Simulation summary

HISS predicts that HfNb$_{2}$Ni$_{6}$Ga$_{3}$ (Immm) (remark: doubtful: the cell and its end members may not have kept one structure) has an energy of mixing ΔE$_{mix}$ (reference states: NbNi$_{2}$Ga and HfNi$_{2}$Ga, both in space group Fm$\bar{3}$m) of -2.973 meV per atom.